Computed values

[vdW-DF3-opt2] AlMo5 (Cmmm): DOS within ~0.2 eV of E_F = 0.805 states/eV per atom